Calculated properties

Mo2NbSi6 in C222, +2% equibiaxial strain in (001) | PBEsol (remark: without LO-TO splitting) | top zone-centre optical mode: 422 cm⁻¹
SnSi7 in Amm2, under uniaxial strain of +2.25% in the [001] direction, other dimensions fixed | PBEsol (remark: doubtful: the gap is so narrow that the bands may be crossed or inverted) | theoretical E_gap: 0.03 eV
ZnSiN2 in I-42d | LDA | conduction-band effective mass: 0.36 m_0
Au4In7Sn in P-43m | AM05 (remark: doubtful) | average DOS within approximately ±0.4 eV of the Fermi level: 0.328 states/eV per atom